DFT results

Calculations on neutral Vac_Li in Li₆VCl₈ Suzuki phase (30-atom simulation cell) with r2SCAN yield an avg. 1NN radial relaxation around the defect (+ outward, − inward) of 0.064 Å and a maximum host-atom displacement of 0.115 Å.

Calculations on a neutral Ag-on-Pt antisite in PtAgCu3 (space group R3m) (35-atom cell) with PBE yield an avg. 1NN radial relaxation around the defect (+ outward, − inward) of 0.017 Å and a maximum host-atom displacement of 0.028 Å.